First-principles data

## Mo(110) clean surface, reaction AlMe2* → AlMe* + Me* (further dissociation; following AlMe3 → AlMe2* + Me*; the grafted Al is bonded to three Mo of the surface), slab model with a 1.12 nm² lateral cell
r²SCAN+rVV10 results
remark: not checked against measurements
energy of the products relative to the reactants: -0.29 eV
reaction energy to the product at the most stable site found: -0.78 eV

## hydroxylated (101) face of α-cristobalite (SiO2) bearing 4.9 Q³ silanols per nm², etch step (*O)3Ti(OH) + HF(g) + H2O(g) → (*O)3TiF + H2O(g) + H2O(g) (HF replacing OH, with H2O as the proton's relay; Ti in place of the reacting Si atom), simulation box with 1.63 nm² in-plane area
HSE06-D3(BJ)//r²SCAN+rVV10 with a ωB97M-V cluster correction results
remark: not checked against measurements
reaction energy from separated reactants to separated products: -0.41 eV
ΔE_rxn from isolated reactants to adsorbed products (before desorption): -1.71 eV
energy change on desorption of both gaseous product molecules: 1.30 eV

## cleavage of hydrogen from surface-bound CH2NH2, with CH2NH and H both staying adsorbed, on RuAl(100) terminated by aluminum
optB88-vdW//rev-vdW-DF2 results
remark: not checked against measurements
reaction energy with each species adsorbed separately: 0.21 eV

## breakdown of Al(CH3)2Br already adsorbed on Al/Sc-terminated Al3Sc(111) into Al(CH3)Br* and CH3*
RPBE//rev-vdW-DF2 results
remark: this method puts whole depositions too far uphill
reaction energy with each species adsorbed separately: -0.08 eV

## bare Cu(111) surface, reaction [CH2O3S]H* + RuO4 → [CH2O3S]ORuO2(OH)* at a full inhibitor layer of methanesulfonic acid (bound by MeSO3H → CH3SO3* + ½ H2; 5.4 per nm²), 1.48 nm² of surface per supercell
optB88-vdW//r²SCAN+rVV10 results
remark: not checked against measurements; the reference layer relaxed to a lower form
reaction energy with the products still adsorbed, referenced to the separated reactants: -0.98 eV

## organosilicate glass (SiCOH) with one methyl group to each Si (modelled as Si22C22O33H66), reaction Si-CH3 + HF → Si-F + CH4 of one molecule with one Si-CH3 bond, at one 1.85 Å bond picked for a low product, with the attacked Si bonded to 3 O and 1 C, and the leaving C to 3 H and 1 Si at angles of 110°, 110° and 113° to the bond
PBE0-D3(BJ) on r²SCAN+rVV10 geometries results
remark: the same calculation in r2SCAN+rVV10 missed its lab check on reaction energies; the glass is a bond-switching model
E(reacted glass) + E(gas-phase by-product) − E(pristine glass) − E(gas-phase reactant): -1.55 eV

## the reaction HCOOH* + O* → HCOO* + OH* on Ru(0001) precovered with 11.8 O per nm², 1.02 nm² cell
r²SCAN+rVV10//rev-vdW-DF2 results
remark: not checked against measurements
reaction energy with each species adsorbed separately: -0.19 eV

## a-Hf2Si2O5N2, reaction Hf-O + HF → Hf-F + H-O of one molecule with one Hf-O bond, one site chosen for a low TS energy: bond length 2.04 Å, Hf under attack bound to 2 N and 3 O, departing O bound to 3 Hf at 100° and 143° from the bond
rev-vdW-DF2 on r²SCAN+rVV10 geometries results
remark: the same calculation in r2SCAN+rVV10 missed its lab check on reaction energies; a learned potential made the glass; the search is unsure in glasses with a metal; the attacked bond doesn't fully break
product-state energy with the free molecule plus empty glass as the zero of energy (negative = more stable): -0.97 eV

## the reaction SiCl2N(C(CH3)(NCH3))(CH3)* → SiClN(C(CH3)(NCH3))(CH3)* + Cl* on Si-terminated IrSi(011) (axes b < a < c)
RPBE//rev-vdW-DF2 results
remark: not checked against measurements
reaction energy with each species adsorbed separately: -0.94 eV

## otherwise H-covered Si(001)-2×1 with rebonded SB steps, reaction GeH4(g) → GeH3* + H* (dissociative adsorption) at two neighbouring rebonded atoms at a step's foot (bare Si and bare Si), 4.73 nm² cell
r²SCAN+rVV10 results
remark: not checked against measurements; other bonds change too; the product isn't quite the equation's
reaction energy ΔE, separated reactants → product: -1.25 eV

## decomposition of adsorbed CH3CH2CHC to adsorbed CH3CHCHC and adsorbed H on silicon-terminated TiSi(210) (indexed with b < c < a)
r²SCAN+rVV10//rev-vdW-DF2 results
remark: not checked against measurements
reaction energy with each species adsorbed separately: -0.04 eV

## step in which adsorbed CH2CHCHCO and adsorbed O react to give adsorbed CHCHCHCO and adsorbed OH on Rh(211)
optB88-vdW//rev-vdW-DF2 results
remark: not checked against measurements
reaction energy with each species adsorbed separately: -0.16 eV

## elementary step AlH(CH3)2Cl* + NiCl* → AlH(CH3)Cl* + Ni(CH3)Cl* on Al/Ni-terminated NiAl(110)
RPBE//rev-vdW-DF2 results
remark: this method puts whole depositions too far uphill
reaction energy with each species adsorbed separately: -0.68 eV

## reaction Ni(dmap)* + H* → Ni* + Hdmap* on Ni/Si-terminated NiSi(111), Hdmap: 1-dimethylamino-2-propanol, dmap: 1-dimethylamino-2-propoxide
rev-vdW-DF2 results
remark: this method puts whole depositions too far uphill
reaction energy with each species adsorbed separately: 1.74 eV

## decomposition of surface-bound CH2CC(O)CCHCHC to surface-bound CHCC(O)CCHCHC and hydrogen adatom on Ir(111)
optB88-vdW//rev-vdW-DF2 results
remark: not checked against measurements
reaction energy with each species adsorbed separately: -0.11 eV

## the reaction CH2NH2* → CH2NH* + H* on Ru/Si-terminated CsCl-type RuSi(110)
rev-vdW-DF2 results
remark: not checked against measurements
reaction energy with each species adsorbed separately: 0.29 eV